DFT results

Compound  Symmetry  System  Theory  WF [eV]  experiment
hcp Ru  P63/mmc  (0001) surface, 6.4 Å film  DFT-PBEsol  5.25  work function 5.4 eV (hcp, single crystal, (0001) face)